* cubic Cu3N (Pm-3m): DFT-r2SCAN electron-phonon coupling strength calculated with r2SCAN at a hole concentration of 0.05 per atom 0.202, logarithmic average phonon frequency ω_log at 0.05 holes per atom in r2SCAN 13.6 meV, superconducting T_c from an anisotropic r2SCAN calculation at a hole concentration of 0.05 per atom 0.0 K, r2SCAN-calculated critical temperature for superconductivity at a hole doping level of 0.05 per atom 0.0 K